{"formula": "gas-phase reaction TiBr4 + NH3 → TiBr3(NH2) + HBr", "xc": "r2SCAN-D4//PBE0-D3(BJ)", "remark": "not checked against measurements", "reaction enthalpy at 298 K [kJ/mol]": 68.1}
{"formula": "gas-phase dissociative electron attachment e⁻ + ZnCl(hfac) → Zn(hfac) + Cl⁻", "case": "hfac: hexafluoroacetylacetonato", "xc": "B2GP-PLYP-D3(BJ)//ωB97X-D3(BJ)", "remark": "not checked against measurements", "thermochemical threshold energy at 0 K [eV]": 0.87}